Crystal, System, Functional, Remark, Result
amorphous Ga-Zn oxide (Ga:Zn = 1:1), "Zn atom (bonded to 4 O; to 3 O without the defect; 3.67 Å from the defect) at an O vacancy (charge 0; the missing O was bonded to 2 Ga and 1 Zn; nearest metals Ga at 1.5 Å, Ga at 1.7 Å, Ga at 3.5 Å, Ga at 3.6 Å and Zn at 3.6 Å)", LAK on r2SCAN geometries, such values missed their lab check; a learned potential made the glass; includes a lasting rearrangement of the glass, ⁶⁷Zn NQCC (C_Q) -24.9 MHz
amorphous gallium-zinc oxide (2:1 Ga:Zn), "Zn atom (bonded to 4 O at 1.98 to 2.13 Å), defect-free quenched configuration #4", LAK on r2SCAN geometries, such values missed their lab check; a learned potential made the glass, ⁶⁷Zn NQCC (C_Q) -21.7 MHz
amorphous gallium-zinc oxide (1:5 Ga:Zn), "Zn atom (bonded to 5 O at 2.01 to 2.34 Å), defect-free quenched configuration #5", r2SCAN with semicore states, "such values missed their lab check; a learned potential made the glass; the sign means little, as η is near 1", ⁶⁷Zn NQCC (C_Q) -14.0 MHz
amorphous indium-zinc oxide (1:5 In:Zn), "Zn atom (bonded to 4 O; 3.64 Å from the defect) at interstitial H (charge -1; as a hydroxyl; nearest metals Zn at 2.4 Å, Zn at 2.4 Å, Zn at 2.6 Å, Zn at 2.8 Å and In at 2.9 Å)", HSE06 on r2SCAN geometries, "such values missed their lab check; a learned potential made the glass; it may ionize in a larger cell; metals trap two of the electrons, and in HSE06 such forms are almost never as stable as charge +1", ⁶⁷Zn NQCC (C_Q) -16.3 MHz
amorphous indium-zinc oxide (1:2 In:Zn), "Zn atom (bonded to 4 O at 1.93 to 2.09 Å), defect-free quenched configuration #3", LAK on r2SCAN geometries, such values missed their lab check; a learned potential made the glass, ⁶⁷Zn NQCC (C_Q) -12.9 MHz
amorphous oxide with a metal composition of In:Ga:Zn = 1:4:1, "Zn atom (bonded to 5 O and 1 H; to 5 O without the defect; 1.86 Å from the defect) at an O vacancy holding two H (charge 0; as two H on metals; the missing O was bonded to 3 Ga and 1 Zn; nearest metals Ga at 1.7 Å, Ga at 2.0 Å, Ga at 2.4 Å, Zn at 2.7 Å and Ga at 3.5 Å)", HSE06 on r2SCAN geometries, such values missed their lab check; a learned potential made the glass, ⁶⁷Zn NQCC (C_Q) -30.2 MHz
amorphous Ga-Zn oxide (Ga:Zn = 1:2), "Zn atom (bonded to 4 O; 3.00 Å from the defect) at an O vacancy (charge +2; the missing O was bonded to 1 Ga and 2 Zn; nearest metals Ga at 1.9 Å, Zn at 2.6 Å, Zn at 3.0 Å, Ga at 3.0 Å and Zn at 3.6 Å)", HSE06 on r2SCAN geometries, such values missed their lab check; a learned potential made the glass, ⁶⁷Zn NQCC (C_Q) 25.4 MHz
amorphous In-Ga-Zn oxide (In:Ga:Zn = 2:1:3), "Zn atom (bonded to 4 O; 3.57 Å from the defect) at an O vacancy (charge +2; the missing O was bonded to 2 In and 2 Zn; nearest metals Zn at 2.1 Å, In at 2.3 Å, In at 2.3 Å, Zn at 2.4 Å and Zn at 3.5 Å)", r²SCAN, such values missed their lab check; a learned potential made the glass, ⁶⁷Zn NQCC (C_Q) 10.9 MHz; EFG asymmetry parameter η 0.59
amorphous oxide with a metal composition of In:Ga:Zn = 1:1:2, "Zn atom (with a share of the trapped electrons; neighbours O at 1.98, 2.00 and 2.22 Å; nearest metal In at 2.67 Å; 1.42 Å from the defect) at an O vacancy with one H 3.7 Å away (charge -1; as H on metal; the missing O was bonded to 2 Ga and 1 Zn; the metals nearest to the vacant site are Zn at 1.4 Å, In at 1.9 Å, Zn at 2.3 Å, Ga at 3.0 Å and Zn at 3.3 Å)", LAK on r2SCAN geometries, "such values missed their lab check; a learned potential made the glass; metals trap two of the electrons, and in HSE06 such forms are almost never as stable as charge +1", ⁶⁷Zn NQCC (C_Q) 16.8 MHz; EFG asymmetry parameter η 0.61
amorphous In-Ga-Zn oxide (In:Ga:Zn = 1:3:6), "Zn atom (bonded to 3 O and 1 H; to 4 O without the defect; 1.66 Å from the defect) at an O vacancy holding one H (charge -1; as H on metal; the missing O was bonded to 1 In, 1 Ga and 2 Zn; nearest metals Zn at 1.9 Å, Zn at 2.0 Å, Ga at 2.0 Å, In at 2.2 Å and Zn at 2.8 Å)", LAK on r2SCAN geometries, "such values missed their lab check; a learned potential made the glass; it may ionize in a larger cell; metals trap two of the electrons, and in HSE06 such forms are almost never as stable as charge +1", ⁶⁷Zn NQCC (C_Q) -23.9 MHz
amorphous oxide with a metal composition of In:Ga:Zn = 1:1:4, "Zn atom (bonded to 4 O; 3.40 Å from the defect) at interstitial H (charge -1; as a hydroxyl; nearest metals Ga at 2.5 Å, Zn at 2.6 Å, Zn at 2.6 Å, Zn at 2.9 Å and Ga at 2.9 Å)", LAK on r2SCAN geometries, "such values missed their lab check; a learned potential made the glass; it may ionize in a larger cell; metals trap two of the electrons, and in HSE06 such forms are almost never as stable as charge +1", ⁶⁷Zn NQCC (C_Q) -13.7 MHz
amorphous InGaZnO4 generated with a cooling rate of 3 K/ps, "Zn atom (bonded to 5 O; 3.85 Å from the defect) at an O vacancy (charge +2; the missing O was bonded to 1 Ga and 2 Zn; nearest metals Zn at 2.1 Å, Ga at 2.1 Å, Zn at 2.9 Å, In at 2.9 Å and Ga at 3.1 Å)", HSE06 on r2SCAN geometries, such values missed their lab check; a learned potential made the glass; includes a lasting rearrangement of the glass, ⁶⁷Zn NQCC (C_Q) 16.5 MHz